Simulation summary

Compound  Symmetry  Functional  Remark  Result
half-Heusler TiPtSn  F-43m  PET-OMAD-S (machine-learned potential)  -  shear modulus (Hill average) 54.96 GPa; Young's modulus (Hill average) 146.2 GPa; elastic constant C11 203.3 GPa; elastic constant C12 112.8 GPa; elastic constant C44 62.61 GPa; Poisson's ratio (Hill average) 0.330
NbRuNiAl  No. 99  MACE-MPA-0 (machine-learned potential)  -  shear modulus (Hill average) 58.75 GPa; Young's modulus (Hill average) 160.1 GPa; elastic constant C11 290.3 GPa; elastic constant C12 123.4 GPa; elastic constant C13 175.4 GPa; elastic constant C33 214.7 GPa
Th3S3H3IBr2  No. 8  SevenNet-0+D3(BJ) (machine-learned potential)  doubtful: it relaxed to a cell whose proportions differ from the given one's by over 8%  shear modulus (Hill average) 24.08 GPa; Young's modulus (Hill average) 61.74 GPa; Poisson's ratio (Hill average) 0.282
Mn2OSe  No. 122  PET-OMat-S (machine-learned potential)  not the ground state  shear modulus (Hill average) 14.92 GPa; Young's modulus (Hill average) 41.82 GPa; elastic constant C11 87.09 GPa; elastic constant C12 65.91 GPa; elastic constant C13 67.41 GPa; elastic constant C33 70.43 GPa
W2Al3  No. 83  PET-MAD-S 1.6 (machine-learned potential)  -  shear modulus (Hill average) 42.49 GPa; Young's modulus (Hill average) 117.1 GPa; elastic constant C11 264.4 GPa; elastic constant C12 127.4 GPa; elastic constant C13 101.1 GPa; elastic constant C33 259.1 GPa
CaLa2InS  No. 123  SevenNet-0 (machine-learned potential)  -  shear modulus (Hill average) 18.75 GPa; Young's modulus (Hill average) 50.55 GPa; elastic constant C11 118.8 GPa; elastic constant C12 26.69 GPa; elastic constant C13 27.56 GPa; elastic constant C33 99.32 GPa
Hf2CuPd  No. 225  PET-OMat-S (machine-learned potential)  -  shear modulus (Hill average) 25.70 GPa; Young's modulus (Hill average) 72.51 GPa; elastic constant C11 154.3 GPa; elastic constant C12 125.8 GPa; elastic constant C44 38.14 GPa; Poisson's ratio (Hill average) 0.411
MgPb3S2Se2  No. 166  PET-OMAD-S (machine-learned potential)  -  shear modulus (Hill average) 30.73 GPa; Young's modulus (Hill average) 77.80 GPa; elastic constant C11 84.37 GPa; elastic constant C12 34.67 GPa; elastic constant C13 41.62 GPa; elastic constant C33 96.37 GPa
TaNbSn  I4mm  PET-OMat-S (machine-learned potential)  -  shear modulus (Hill average) 76.91 GPa; Young's modulus (Hill average) 197.6 GPa; elastic constant C11 222.4 GPa; elastic constant C12 129.7 GPa; elastic constant C13 103.2 GPa; elastic constant C33 260.6 GPa
ordered Sn0.5Ge0.5S0.5Te0.5  No. 6  GGA-PBEsol  -  shear modulus (Hill average) 18.14 GPa; Young's modulus (Hill average) 46.81 GPa; Poisson's ratio (Hill average) 0.290; longitudinal speed of sound in a polycrystal 3.374 km/s; transverse speed of sound in a polycrystal 1.835 km/s; elastic Debye temperature 203.0 K
V2In3  No. 12  SevenNet-l3i5 (machine-learned potential)  doubtful: it relaxed to a cell whose proportions differ from the given one's by over 8%  shear modulus (Hill average) 19.81 GPa; Young's modulus (Hill average) 54.77 GPa; Poisson's ratio (Hill average) 0.382; longitudinal speed of sound in a polycrystal 3.691 km/s; transverse speed of sound in a polycrystal 1.611 km/s; elastic Debye temperature 201.5 K
SrFe2O6  P-31m  SevenNet-l3i5 (machine-learned potential)  not the ground state  shear modulus (Hill average) 33.08 GPa; Young's modulus (Hill average) 87.48 GPa; elastic constant C11 155.5 GPa; elastic constant C12 76.37 GPa; elastic constant C13 55.96 GPa; elastic constant C33 90.14 GPa
CaBi2S4  Cmcm  PET-OMat-S (machine-learned potential)  -  shear modulus (Hill average) 22.09 GPa; Young's modulus (Hill average) 58.56 GPa; Poisson's ratio (Hill average) 0.325; longitudinal speed of sound in a polycrystal 3.969 km/s; transverse speed of sound in a polycrystal 2.019 km/s; elastic Debye temperature 228.4 K
Sb2SnSe5  P1  rVV10  -  shear modulus (Hill average) 5.27 GPa; Young's modulus (Hill average) 14.07 GPa; Poisson's ratio (Hill average) 0.334; longitudinal speed of sound in a polycrystal 2.117 km/s; transverse speed of sound in a polycrystal 1.056 km/s
W3Rh  No. 223  SevenNet-0 (machine-learned potential)  -  shear modulus (Hill average) 82.80 GPa; Young's modulus (Hill average) 229.8 GPa; elastic constant C11 580.8 GPa; elastic constant C12 222.5 GPa; elastic constant C44 46.49 GPa; Poisson's ratio (Hill average) 0.388
La2RuSe  No. 166  MACE-MPA-0 (machine-learned potential)  -  shear modulus (Hill average) 14.60 GPa; Young's modulus (Hill average) 40.63 GPa; elastic constant C11 79.32 GPa; elastic constant C12 50.46 GPa; elastic constant C13 48.92 GPa; elastic constant C33 109.0 GPa